Calculated properties

Crystal & Space group & System & Functional & Remark & Result & experimental value \\
\hline
LaNdO$_3$ & P3m1, #156 & (0001) biaxial strain, ε = +1.6% & SevenNet-l3i5 (machine-learned potential) & - & energy relative to the unstrained structure 5.609 meV per atom; mean in-plane stress σ$_∥$ (positive = tensile) 3.410 GPa & - \\
HfSiC2 & R3m & - & SCAN & doubtful & m$_h$* (harmonic average over directions) 1.281 m0 & - \\
B$_4$NAsSb$_2$ & R3m, #160 & - & DFT (PBE) & - & density of states N(E) averaged over approximately E$_F$ ± 0.2 eV 0.095 states/eV per atom & - \\
Ruddlesden-Popper Sr$_2$ZrO$_4$ & - & - & WC & - & atomic volume 15 A^3/atom & - \\
pyrite-type MgTe2 & Pa-3 & -1.5% biaxial strain in the (111) plane & DFT (PBEsol) & doubtful & m$_h$* (harmonic average over directions) 0.480 m0 & - \\
ordered AgGa$_{0.5}$Al$_{0.5}$S$_2$ & Aem2, #39 & - & HSE03 & doubtful: it includes the strain energy of another functional's geometry & energy relative to the I$\bar{4}$ ordering 68.55 meV per atom & - \\
Al3PAs2 & P3m1 & - & DFT (PBEsol) & - & frequency of the lowest Γ-point optical mode (negative values denote imaginary frequencies) 65.13 cm-1; average electronic part of the relative permittivity 9.107 & - \\
ordered Sn$_{0.5}$Si$_{0.125}$Ge$_{0.375}$ & P3m1, #156 & - & r2SCAN meta-GGA & - & density of states N(E) averaged over approximately E$_F$ ± 0.2 eV 0.016 states/eV per atom & - \\
Hf$_3$Ru$_2$ & P6$_3$/m, #176 & - & DFT (PBE) & - & elastic stiffness coefficient c$_{44}$ 33.00 GPa; Poisson's ratio (Hill) 0.397; longitudinal wave velocity of the polycrystalline aggregate 3.920 km/s; shear sound speed (polycrystalline) 1.623 km/s; Debye characteristic temperature from elastic data 201.7 K & - \\
W2GeSi3 & Pm & -3% uniaxial strain along [001] & SevenNet-l3i5 (machine-learned potential) & - & energy relative to the unstrained structure 12.60 meV per atom; σ (uniaxial, tension positive) -9.936 GPa & - \\
indium(II) sulfide (InS) & P6$_3$/mmc, #194 & optimized from the NiAs prototype & DFT (PBE) & - & density of states N(E) averaged over approximately E$_F$ ± 0.2 eV 0.320 states/eV per atom; ⟨v$_F$⟩ 7.311 10⁵ m/s & - \\
InAl2N3 & I-4m2 & - & HSE06@PBE & - & calculated band gap E$_g$ 2.9 eV & - \\
Zn$_2$BiBr & P3m1, #156 & - & DFT-LDA & - & atomic volume 29 A^3/atom & - \\
YbReMnSb$_2$ & P3m1, #156 & under uniaxial strain of +0.75% in the [0001] direction & DFT (PBE) & - & strain averaged over the two transverse directions -0.337 % & - \\
thulium monophosphide (TmP) & Fm$\bar{3}$m, #225 & - & r²SCAN+D4 & not the ground state & calculated band gap E$_g$ 0.0 eV & - \\
lanthanum lutetium oxide (LaLuO$_3$) & P3m1, #156 & - & HSE06@PBE & - & calculated lowest direct band-gap energy E$_{dir}$ 6.070 eV & LaLuO3 (perovskite, Pnma): optical gap 5.6 eV \\